First-principles data

| formula | case | theory | remark | result |
|---|---|---|---|---|
| gaseous Ni(PH3) | name: (phosphine)nickel | ωB97M-V//ωB97X-D3(BJ) | not checked against measurements; unsure, as CCSD(T) disagrees; the double hybrid and the other functionals disagree | VIE 6.11 eV |
| gaseous GaH(OtBu) | name: (tert-butoxo)hydridogallium | ωB97M-V//ωB97X-D3(BJ) | not checked against measurements | VIE 7.79 eV; adiabatic IE 6.68 eV; electron affinity (vertical) 1.02 eV; adiabatic EA 1.56 eV; VDE (anion) 2.03 eV |
| gaseous Ni(NH2) | name: amidonickel | PBE0-D3(BJ)//ωB97X-D3(BJ) | not checked against measurements | VIE 7.47 eV; electron affinity (vertical) 0.74 eV |
| gaseous Si(SiCl3)Cl | name: chloro(trichlorosilyl)silicon | r2SCAN-D4//ωB97X-D3(BJ) | this method's mean absolute error is over its lab check's limit | VIE 8.68 eV |
| gaseous In(NMe2)2 | name: bis(dimethylamido)indium | B2GP-PLYP-D3(BJ)//ωB97X-D3(BJ) | not checked against measurements | VIE 7.12 eV; electron affinity (vertical) 1.54 eV; adiabatic EA 2.00 eV; VDE (anion) 2.19 eV |
| gaseous LaCp | name: (cyclopentadienyl)lanthanum | CCSD(T)//ωB97X-D3(BJ) | not checked against measurements; a ground state's spin is unsure; not a one-electron transition, so may not be a spectrum's first strong band | VIE 4.96 eV |
| gaseous GaH2(NMe3) | name: dihydrido(trimethylamine)gallium | PBE0-D3(BJ)//ωB97X-D3(BJ) | not checked against measurements | VIE 6.33 eV; adiabatic IE 5.33 eV; adiabatic EA 0.48 eV; VDE (anion) 0.95 eV |
| gaseous Al(SiH3)Cl2 | name: dichloro(silyl)aluminium | B2GP-PLYP-D3(BJ)//ωB97X-D3(BJ) | not checked against measurements | VIE 10.37 eV; adiabatic IE 9.39 eV; electron affinity (vertical) 0.20 eV; adiabatic EA 1.16 eV; VDE (anion) 2.14 eV |
| gaseous HfMeF3 | name: trifluoro(methyl)hafnium | PBE0-D3(BJ)//ωB97X-D3(BJ) | not checked against measurements | VIE 10.90 eV; adiabatic IE 9.93 eV; adiabatic EA 0.11 eV; VDE (anion) 1.56 eV |
| gaseous ReOCl | name: chlorooxorhenium | PBE0-D3(BJ)//ωB97X-D3(BJ) | not checked against measurements | VIE 8.93 eV; adiabatic IE 8.89 eV; electron affinity (vertical) 1.73 eV; adiabatic EA 1.99 eV; VDE (anion) 2.19 eV |
| gaseous c-C3H6 | name: cyclopropane | CCSD(T)//ωB97X-D3(BJ) | - | VIE 10.95 eV; adiabatic IE 9.78 eV |
| gaseous GeMe3Br | name: bromotrimethylgermane | CCSD(T)//ωB97X-D3(BJ) | not checked against measurements | VIE 9.89 eV; adiabatic IE 9.56 eV |
| gaseous SnMe(CF3) | name: methyl(trifluoromethyl)tin | CCSD(T)//ωB97X-D3(BJ) | not checked against measurements | VIE 9.10 eV; adiabatic IE 8.67 eV; electron affinity (vertical) 1.38 eV; adiabatic EA 1.50 eV; VDE (anion) 1.57 eV |
| gaseous RhH | name: rhodium monohydride | CCSD(T)//ωB97X-D3(BJ) | not checked against measurements | VIE 8.40 eV; adiabatic IE 8.39 eV |
| gaseous Zr(NEtMe)4 | name: tetrakis(ethylmethylamido)zirconium (TEMAZ) | ωB97M-V//ωB97X-D3(BJ) | not checked against measurements | VIE 7.36 eV; adiabatic IE 6.69 eV |
| gaseous SbO | name: antimony monoxide | ωB97M-V//ωB97X-D3(BJ) | not checked against measurements | VIE 8.18 eV; adiabatic IE 8.13 eV; electron affinity (vertical) 1.43 eV; adiabatic EA 1.52 eV; VDE (anion) 1.58 eV |
| gaseous Co(CO)4 | name: tetracarbonylcobalt | PBE0-D3(BJ)//ωB97X-D3(BJ) | - | VIE 8.13 eV |
| gaseous Re(OMe) | name: methoxorhenium | r2SCAN-D4//ωB97X-D3(BJ) | not checked against measurements | VIE 6.99 eV; adiabatic IE 6.94 eV; electron affinity (vertical) 0.69 eV; adiabatic EA 0.92 eV; VDE (anion) 1.11 eV |
| gaseous HfF2(NH3) | name: amminedifluorohafnium | r2SCAN-D4//ωB97X-D3(BJ) | not checked against measurements; the spin-orbit correction may lower a closed shell slightly too much | VIE 6.23 eV; adiabatic IE 5.80 eV; electron affinity (vertical) 0.34 eV; adiabatic electron affinity for forming the anion as weakly bound fragments 0.11 eV |
| gaseous Ta(NEt2)2 | name: bis(diethylamido)tantalum | B2GP-PLYP-D3(BJ)//ωB97X-D3(BJ) | not checked against measurements | VIE 5.54 eV |
| gaseous Ga(OMe) | name: methoxogallium | CCSD(T)//ωB97X-D3(BJ) | not checked against measurements | VIE 9.50 eV; adiabatic IE 9.13 eV |
| gaseous GeH3(SiH3) | name: (silyl)germane | PBE0-D3(BJ)//ωB97X-D3(BJ) | - | VIE 10.36 eV |
| gaseous H2NCH2CH2NH2 | name: ethylenediamine | r2SCAN-D4//ωB97X-D3(BJ) | this method's mean absolute error is over its lab check's limit | VIE 8.54 eV |
| gaseous ZrH2Cl2 | name: dichlorodihydridozirconium | B2GP-PLYP-D3(BJ)//ωB97X-D3(BJ) | not checked against measurements | VIE 11.10 eV; IP_ad (cation rearranges during geometry optimization) 8.38 eV; electron affinity (vertical) 0.98 eV; adiabatic EA 1.32 eV; VDE (anion) 1.58 eV |